Computed values

## SnTi2C MAX phase in No. 194
PBEsol results
density: 6.46 g/cm³
energy above competing phases: -51 meV/atom
states at Fermi level: 0.45 per eV per atom
experiment: density 6.36 g/cm³ (211 MAX phase, theoretical density from lattice parameters)